First-principles data

## Gd dopant on the Hf site at the 180° (100) domain wall in orthorhombic Pca2_1 Hf0.5Zr0.5O2, with the tetragonal pattern reversed and the polar layers in register, cations ordered in planes that alternate along c, charge -1, defect at (0, 0, 0) of the non-polar parent's cell, one defect per 51 Å² of wall
HSE06 on r2SCAN+rVV10 geometries results
remark: not checked against measurements; uncorrected for its images' field, which can attract the wall
defect-to-DW binding energy (positive means attraction): 0.179 eV
energy difference between the two domains (absolute value): 0.007 eV

## Si(100)-(2×1), with one H on each dimer atom, after adsorbing 2.5 HF per nm², 1.18 nm² cell
r2SCAN+rVV10 results
remark: a rebuilt layer, which a real surface needn't reach
mean net atomic charge (Bader) of added H with 1 Si neighbours: -0.67 e
r(H-Si), average bond length for added H atoms bonded to 1 Si: 1.491 Å

## cubic Sc2O3 (space group Ia-3), Mg on Sc's site next to N on O's site, charge +2, C1 symmetry, local vibrational mode: the only one, mainly a stretch of O-N
PBEsol at r2SCAN's lattice results
remark: its lab check passed, but had no case like this
ω_harm: 1386 cm⁻¹

## atomic Cl adlayer on Al-terminated Al3Ta(110), supercell area of 1.4 nm²
rev-vdW-DF2 results
remark: not checked against measurements
average formation energy per adsorbate with respect to Cl2 gas, 0.7 adsorbates/nm²: -2.48 eV
average formation energy per adsorbate with respect to Cl2 gas, 2.9 adsorbates/nm²: -2.40 eV
average formation energy per adsorbate with respect to Cl2 gas, 4.3 adsorbates/nm²: -2.35 eV